DFT results

[rev-vdW-DF2] SiF3/IrSi(011) (b < a < c setting, Si-terminated) with 5.1 Cl/nm² preadsorbed, 1.57 nm² cell: nearest-neighbour Si_ads–Ir_surf distance = 2.34 Å, largest F-Si bond length inside the adsorbate = 1.61 Å